Computed values

Formula, System, Method, Remark, Reaction enthalpy at 298 K [eV]
W(C6H6)2 (g) + 6 O2 (g) = W (s) + 12 CO (g) + 6 H2 (g), -, ωB97M(2) with measured sublimation enthalpies, the same calculation in ωB97M-V missed its lab check, -16.61
reaction MoH2Cp2(g) + 2 SiH4(g) → MoSi2(s) + 10/3 CH3CCH(g) + 10/3 H2(g), -, ωB97M-V with measured sublimation enthalpies and rev-vdW-DF2's formation energy of the solid, this method missed its lab check, 1.65
the reaction Ni(CH2CHCH2)Cp(g) + 77/10 O2(g) → Ni(s) + 37/5 CO2(g) + 3/5 CO(g) + 5 H2(g), -, ωB97M-V with measured sublimation enthalpies, this method missed its lab check, -33.09
reaction 6 AlH3(N(CH3)3)(g) + 1/2 [ScBr3]2(g) → Al3Sc(s) + 3 AlBr(g) + 6 N(CH3)3(g) + 9 H2(g), -, CCSD(T) with measured sublimation enthalpies and rev-vdW-DF2's formation energy of the solid, -, 5.54
the reaction Co(acac)2(g) + 2 SiH3CH3(g) → CoSi2(s) + 8/5 CH2CCCCH2(g) + 4 CO(g) + 49/5 H2(g), acac: acetylacetonate, ωB97M(2) with measured sublimation enthalpies and rev-vdW-DF2's formation energy of the solid, the same calculation in ωB97M-V missed its lab check, 10.66
the reaction 9 MoO2Br2(g) + 13 SiCl4(g) + 26 H2(g) → Mo3Si(s) + 6 MoOBr3(g) + 12 SiO(g) + 52 HCl(g), -, CCSD(T) with measured sublimation enthalpies and rev-vdW-DF2's formation energy of the solid, -, 52.02
reaction Ru(Me-amd)2(CO)2(g) + 17/3 O3(g) → Ru(s) + 6 CO2(g) + 4 HCN(g) + 7 H2O(g), "Me-amd: N,N'-dimethylacetamidinate", ωB97M-V with measured sublimation enthalpies, this method missed its lab check, -43.73